A Zn atom (bonded to 4 O; 3.68 Å from the defect) at an O vacancy holding one H (charge -1; as H on metal; the missing O was bonded to 2 In and 2 Zn; nearest metals Zn at 1.8 Å, Zn at 2.0 Å, In at 2.3 Å, In at 2.7 Å and Zn at 3.4 Å) in amorphous InZnO_x (In/Zn = 1/5) was studied in r²SCAN (remark: such values missed their lab check; a learned potential made the glass; it may ionize in a larger cell; metals trap two of the electrons, and in HSE06 such forms are almost never as stable as charge +1), where its nuclear quadrupole coupling constant C_Q of ⁶⁷Zn equals 21.0 MHz and its η (EFG) equals 0.05.
Within HSE06 on r2SCAN geometries, a Zn atom (bonded to 4 O; 3.80 Å from the defect) at an O vacancy holding one H (charge -1; as H on metal; the missing O was bonded to 1 In and 3 Zn; nearest metals Zn at 1.5 Å, Zn at 1.9 Å, In at 2.2 Å, Zn at 2.7 Å and Zn at 2.9 Å) in amorphous In-Zn oxide (In:Zn = 1:3) (remark: such values missed their lab check; a learned potential made the glass; it may ionize in a larger cell; metals trap two of the electrons, and in HSE06 such forms are almost never as stable as charge +1) is found to have a nuclear quadrupole coupling constant C_Q of ⁶⁷Zn of -16.3 MHz.
Within r²SCAN, a Zn atom (bonded to 4 O; 3.89 Å from the defect) at interstitial H (charge -1; as a hydroxyl; nearest metals Zn at 2.4 Å, In at 2.6 Å, In at 2.7 Å, Ga at 2.9 Å and Zn at 2.9 Å) in amorphous 1:1:2 indium-gallium-zinc oxide (remark: such values missed their lab check; a learned potential made the glass; it may ionize in a larger cell; metals trap two of the electrons, and in HSE06 such forms are almost never as stable as charge +1; includes a lasting rearrangement of the glass) is found to have a nuclear quadrupole coupling constant C_Q of ⁶⁷Zn of -28.4 MHz and a η (EFG) of 0.58.
A Zn atom (bonded to 4 O at 1.85 to 2.11 Å) in amorphous 1:3:6 indium-gallium-zinc oxide (quenched, defect-free, sample ID 6) was studied in HSE06 on r2SCAN geometries (remark: such values missed their lab check; a learned potential made the glass; the sign means little, as η is near 1), where its nuclear quadrupole coupling constant C_Q of ⁶⁷Zn equals -28.5 MHz.
Within r²SCAN, a Zn atom (neighbours O at 1.93, 1.95, 1.95 and 2.06 Å; nearest metal Ga at 2.88 Å; 2.94 Å from the defect) at interstitial H (charge +1; as a hydroxyl; nearest metals Ga at 2.4 Å, Zn at 2.6 Å, Zn at 2.9 Å, Ga at 3.2 Å and Zn at 3.2 Å) in amorphous GaZnO_x (Ga/Zn = 1/1) (remark: such values missed their lab check; a learned potential made the glass; includes a lasting rearrangement of the glass) is found to have a nuclear quadrupole coupling constant C_Q of ⁶⁷Zn of 14.6 MHz and a η (EFG) of 0.78.
Within LAK on r2SCAN geometries, a Zn atom (bonded to 4 O; 3.59 Å from the defect) at an O vacancy (charge +2; the missing O was bonded to 1 In and 3 Zn; nearest metals Zn at 2.5 Å, In at 2.8 Å, Zn at 2.9 Å, Zn at 3.0 Å and Zn at 3.1 Å) in amorphous InZnO_x (In/Zn = 1/2) (remark: such values missed their lab check; a learned potential made the glass) is found to have a nuclear quadrupole coupling constant C_Q of ⁶⁷Zn of 17.0 MHz.
Within r²SCAN, a Zn atom (bonded to 4 O at 1.90 to 2.06 Å) (the higher in coupling of 2 such) in amorphous 2:1:3 indium-gallium-zinc oxide (quenched, defect-free, sample ID 5) (remark: such values missed their lab check; a learned potential made the glass) is found to have a nuclear quadrupole coupling constant C_Q of ⁶⁷Zn of 30.4 MHz and a η (EFG) of 0.80.
A Zn atom (bonded to 4 O; 3.33 Å from the defect) at an O vacancy with one H 4.1 Å away (charge -1; as H on metal; the missing O was bonded to 2 In and 2 Zn; the metals nearest to the vacant site are Zn at 1.6 Å, In at 1.8 Å, In at 2.5 Å, In at 3.1 Å and Zn at 3.3 Å) in amorphous In-Zn oxide (In:Zn = 1:1) was studied in r²SCAN (remark: such values missed their lab check; a learned potential made the glass; metals trap two of the electrons, and in HSE06 such forms are almost never as stable as charge +1), where its nuclear quadrupole coupling constant C_Q of ⁶⁷Zn equals 16.2 MHz and its η (EFG) equals 0.17.
Within r²SCAN, a Zn atom (bonded to 3 O at 1.91 to 1.93 Å) in amorphous 1:4:1 indium-gallium-zinc oxide (quenched, defect-free, sample ID 4) (remark: such values missed their lab check; a learned potential made the glass) is found to have a nuclear quadrupole coupling constant C_Q of ⁶⁷Zn of 47.9 MHz and a η (EFG) of 0.31.
Within r²SCAN, a Zn atom (bonded to 4 O at 1.90 to 2.02 Å) in amorphous 2:1:2 indium-gallium-zinc oxide (quenched, defect-free, sample ID 5) (remark: such values missed their lab check; a learned potential made the glass) is found to have a nuclear quadrupole coupling constant C_Q of ⁶⁷Zn of 16.1 MHz and a η (EFG) of 0.60.
Within HSE06 on r2SCAN geometries, a Zn atom (with a share of the trapped electrons; neighbours O at 1.87 and 2.02 Å; nearest metal Zn at 2.44 Å; 3.09 Å from the defect) at interstitial H (charge -1; as a hydroxyl; nearest metals Zn at 2.4 Å, Zn at 2.5 Å, Zn at 2.5 Å, Zn at 2.8 Å and Zn at 3.1 Å) in amorphous Ga-Zn oxide (Ga:Zn = 1:5) (remark: such values missed their lab check; a learned potential made the glass; it may ionize in a larger cell; metals trap two of the electrons, and in HSE06 such forms are almost never as stable as charge +1) is found to have a nuclear quadrupole coupling constant C_Q of ⁶⁷Zn of 37.8 MHz and a η (EFG) of 0.72.
A Zn atom (bonded to 4 O; 3.95 Å from the defect) at interstitial H (charge -1; as H on metal; nearest metals In at 1.7 Å, Ga at 1.8 Å, Ga at 2.5 Å, Zn at 3.1 Å and Ga at 3.4 Å) in amorphous In-Ga-Zn oxide (In:Ga:Zn = 1:2:1) was studied in r²SCAN (remark: such values missed their lab check; a learned potential made the glass; usually not the lowest form at this charge; includes a lasting rearrangement of the glass), where its nuclear quadrupole coupling constant C_Q of ⁶⁷Zn equals -22.8 MHz and its η (EFG) equals 0.79.
Within r²SCAN, a Zn atom (bonded to 4 O; 3.07 Å from the defect) at interstitial H (charge +1; as a hydroxyl; nearest metals Ga at 2.3 Å, Zn at 2.3 Å, Ga at 2.6 Å, Ga at 2.7 Å and Ga at 2.8 Å) in amorphous GaZnO_x (Ga/Zn = 5/1) (remark: such values missed their lab check; a learned potential made the glass; includes a lasting rearrangement of the glass) is found to have a nuclear quadrupole coupling constant C_Q of ⁶⁷Zn of 20.2 MHz and a η (EFG) of 0.48.
Within r²SCAN, a Zn atom (bonded to 4 O at 1.93 to 2.04 Å) in amorphous In-Ga-Zn oxide (In:Ga:Zn = 1:1:4) (defect-free, quenched sample 5) (remark: such values missed their lab check; a learned potential made the glass) is found to have a nuclear quadrupole coupling constant C_Q of ⁶⁷Zn of 19.3 MHz and a η (EFG) of 0.48.
A Zn atom (neighbours O at 2.02, 2.06, 2.07 and 2.12 Å; H at 1.72 Å; nearest metal Zn at 2.82 Å; 1.72 Å from the defect) at an O vacancy with one H 4.4 Å away (charge +1; as H on metal; the missing O was bonded to 2 Ga and 1 Zn; the metals nearest to the vacant site are Ga at 1.8 Å, Ga at 2.0 Å, Zn at 2.7 Å, Zn at 2.9 Å and Zn at 3.2 Å) in melt-quenched amorphous InGaZnO4 (quench rate 3 K/ps) was studied in HSE06 on r2SCAN geometries (remark: such values missed their lab check; a learned potential made the glass), where its nuclear quadrupole coupling constant C_Q of ⁶⁷Zn equals 17.7 MHz and its η (EFG) equals 0.25.
Within r²SCAN, a Zn atom (bonded to 4 O; 3.91 Å from the defect) at interstitial H (charge +1; as a hydroxyl; nearest metals Ga at 2.3 Å, Zn at 2.4 Å, Ga at 2.4 Å, Ga at 2.6 Å and Zn at 2.7 Å) in amorphous GaZnO_x (Ga/Zn = 1/2) (remark: such values missed their lab check; a learned potential made the glass) is found to have a nuclear quadrupole coupling constant C_Q of ⁶⁷Zn of 42.8 MHz and a η (EFG) of 0.44.
A Zn atom (neighbours O at 1.92, 2.06 and 2.13 Å; H at 1.56 Å; nearest metal Ga at 2.93 Å; 1.56 Å from the defect) at interstitial H (charge -1; as H on metal; nearest metals Zn at 1.6 Å, In at 2.4 Å, Ga at 2.9 Å, In at 3.0 Å and In at 3.0 Å) in amorphous 4:1:1 indium-gallium-zinc oxide was studied in r²SCAN (remark: such values missed their lab check; a learned potential made the glass; usually not the lowest form at this charge), where its nuclear quadrupole coupling constant C_Q of ⁶⁷Zn equals -38.9 MHz and its η (EFG) equals 0.42.
A Zn atom (bonded to 4 O at 1.92 to 2.06 Å) in amorphous GaZnO_x (Ga/Zn = 2/1) (quenched, defect-free, sample ID 7) was studied in HSE06 on r2SCAN geometries (remark: such values missed their lab check; a learned potential made the glass), where its nuclear quadrupole coupling constant C_Q of ⁶⁷Zn equals 16.9 MHz.
Within HSE06 on r2SCAN geometries, a Zn atom (bonded to 4 O at 1.88 to 2.06 Å) in amorphous In-Zn oxide (In:Zn = 2:1) (defect-free, quenched sample 8) (remark: such values missed their lab check; a learned potential made the glass) is found to have a nuclear quadrupole coupling constant C_Q of ⁶⁷Zn of -23.9 MHz.
A Zn atom (with a share of the trapped electrons; neighbours O at 1.91, 2.01 and 2.17 Å; nearest metal Ga at 2.39 Å; 1.48 Å from the defect) at an O vacancy with one H 3.5 Å away (charge -1; as H on metal; the missing O was bonded to 1 Ga and 3 Zn; the metals nearest to the vacant site are Zn at 1.5 Å, Ga at 1.7 Å, Zn at 2.0 Å, In at 3.3 Å and Ga at 3.5 Å) in amorphous 3:2:1 indium-gallium-zinc oxide was studied in HSE06 on r2SCAN geometries (remark: such values missed their lab check; a learned potential made the glass; metals trap two of the electrons, and in HSE06 such forms are almost never as stable as charge +1; the sign means little, as η is near 1), where its nuclear quadrupole coupling constant C_Q of ⁶⁷Zn equals 28.5 MHz and its η (EFG) equals 0.95.
A Zn atom (bonded to 4 O; to 5 O without the defect; 2.07 Å from the defect) at an O vacancy with one H 3.9 Å away (charge +1; as H on metal; the missing O was bonded to 1 In and 3 Zn; the metals nearest to the vacant site are Zn at 2.0 Å, Zn at 2.1 Å, Zn at 2.4 Å, In at 2.5 Å and In at 3.0 Å) in amorphous In-Ga-Zn oxide (In:Ga:Zn = 3:1:1) was studied in LAK on r2SCAN geometries (remark: such values missed their lab check; a learned potential made the glass), where its nuclear quadrupole coupling constant C_Q of ⁶⁷Zn equals -18.4 MHz.
Within HSE06 on r2SCAN geometries, a Zn atom (bonded to 4 O; 2.03 Å from the defect) at an O vacancy (charge +2; the missing O was bonded to 1 In and 2 Zn; nearest metals Zn at 2.0 Å, Zn at 2.1 Å, In at 2.3 Å, Zn at 3.2 Å and In at 3.6 Å) in amorphous InZnO_x (In/Zn = 5/1) (remark: such values missed their lab check; a learned potential made the glass) is found to have a nuclear quadrupole coupling constant C_Q of ⁶⁷Zn of -29.1 MHz.